Task: estimate the DFT (r2SCAN) result for the yttrium ruthenium silver carbide Y2RuAgC (P4/mmm, no. 123).
Answer: atomic volume 19.3 Å³/atom

Q: What does DFT (r2SCAN) give for Sr4RhAg3 (Pmm2)?
A: The atomic volume is 29.9 Å³/atom.

Q: What does DFT (r2SCAN) give for the cerium gallium niobium nitride Ce2GaNbN5 (Cmc21, no. 36)?
A: The atomic volume is 12.6 Å³/atom.

Q: What does r²SCAN+rVV10 give for SrLaCuTe2Se (Cmcm, no. 63)?
A: The atomic volume is 29.2 Å³/atom.

Task: estimate the r²SCAN+rVV10 result for the barium aluminum antimonide Ba3Al2Sb4 (C2/m, no. 12).
Answer: atomic volume 34.8 Å³/atom

Task: estimate the DFT (r2SCAN) result for the Mg-Rh-Ga compound Mg2RhGa (P63/mmc, no. 194).
Answer: atomic volume 17.5 Å³/atom

Task: estimate the r²SCAN+rVV10 result for Fr2GeS4 (C2/m, no. 12).
Answer: atomic volume 33.1 Å³/atom

Task: estimate the DFT (r2SCAN) result for the lanthanum rhodium indium germanide La2Rh3InGe4 (P-4m2, no. 115).
Answer: atomic volume 19.7 Å³/atom